r²SCAN gives BaCs6Cl8 (311) (Fm-3m, #225) a surface energy of 0.20 J/m².